DFT results

(0001) surface of α-Al2O3, hydroxylated with 15.3 bridging OH per nm², reaction O-H* + Al(OMe)3 → O-Al(OMe)2* + MeOH (first ligand exchange), A_cell = 1.37 nm² by RPBE//r²SCAN+rVV10 (remark: r2SCAN+rVV10 missed its lab check on barriers; the path ends above the lowest product, and the step's own rise may be far lower) → overall energy barrier including desorption (largest rise from any state to a subsequent one) 0.63 eV
near-surface F diffusion into the Al-terminated NiAl(100) slab, 1.5 F/nm², most stable site at depth ≤ 2.15 Å → most stable site at 2.15–4.3 Å depth by RPBE on rescaled rev-vdW-DF2 geometries (remark: not checked against measurements) → overall energy barrier without zero-point correction 1.01 eV
(100) surface of HfF4, ligand transfer F* + SiCl3(CH3) → Cl* + SiFCl2(CH3), which hands Cl to a top Hf atom (originally bonded to 6 F), 1.52 nm² slab cell by ωB97M-V//r²SCAN+rVV10 (remark: r2SCAN+rVV10 missed its lab check on barriers; a more strongly bound state lies off this path) → overall barrier including desorption (largest rise from any state to a later one) 0.87 eV
N outdiffusion at Mo(321) (stepped surface), N overlayer of areal density 10.8 nm⁻² (6 atoms per cell), most weakly held atom rising from its optimal site 2.15 to 4.3 Å beneath the surface to its optimal site no more than 2.15 Å beneath it, remainder left adsorbed by BEEF-vdW on rescaled rev-vdW-DF2 geometries (remark: not checked against measurements; a whole plane shifted sideways, so it may depend on the slab's size) → overall energy barrier without zero-point correction 1.23 eV
B in-diffusion at Al/Ru-terminated RuAl(110), B coverage 1.3 × 10¹⁴ cm⁻², on-surface → subsurface (to 2.15 Å depth), lowest-energy site for each by BEEF-vdW on rescaled rev-vdW-DF2 geometries (remark: not checked against measurements) → overall energy barrier without zero-point correction 0.81 eV
hydroxylated anatase TiO2(001) surface with a terminal OH density of 4.7 nm⁻², reaction O-H* + O-Ti(OtBu)3* → (O)2Ti(OtBu)2* + tBuOH (later ligand exchange; following O-H* + Ti(OtBu)4 → O-Ti(OtBu)3* + tBuOH; the grafted Ti is bonded to one O and one OH of the surface), in-plane supercell area 1.28 nm² by rev-vdW-DF2//r²SCAN+rVV10 (remark: r2SCAN+rVV10 missed its lab check on barriers; the path ends above the lowest product, and the step's own rise may be far lower) → overall energy barrier including desorption (largest rise from any state to a later one) 1.42 eV
a-HfO2 surface, F surface density 6.7 nm⁻², ligand transfer F* + GaCl3 → Cl* + GaFCl2, which hands Cl to a top Hf atom (originally bonded to 5 F and 1 O), 1.19 nm² slab cell by RPBE//r²SCAN+rVV10 (remark: r2SCAN+rVV10 missed its lab check on barriers; a higher saddle may lie on the way; a lower path may exist; a more strongly bound state lies off this path; one patch of a glass that a learned potential made; the barrier may be largely the molecule's release from another site; the surface is metastable, as it has a lower form) → overall barrier including desorption (largest rise from any state to a later one) 0.89 eV
fluorinated β-Ga2O3(010), with 11.6 F per nm², ligand transfer F* + AlCl2(CH3) → Cl* + AlFCl(CH3), which hands Cl to a top Ga atom (originally bonded to 3 F and 2 O), 1.37 nm² cell by ωB97M-V//r²SCAN+rVV10 (remark: r2SCAN+rVV10 missed its lab check on barriers; a higher saddle may lie on the way; a lower path may exist; a more strongly bound state lies off this path; the surface is metastable, as it has a lower form) → overall barrier including desorption (largest rise from any state to a later one) 1.92 eV